At the DFT-r2SCAN level, Ba₃RaPd₂O₆ (C2, no. 5) (remark: doubtful: the cell and its end members may not have kept one structure) shows an energy of mixing from Ra2PdO3 and Ba2PdO3 in the Immm structure of 2.903 meV/atom. According to PET-MAD-S 1.6 (machine-learned potential), BaRaPdO₃ (C2/c, no. 15) (remark: doubtful: the cell and its end members may not have kept one structure) has an energy of mixing from Ra2PdO3 and Ba2PdO3 in the Immm structure of -25.87 meV/atom.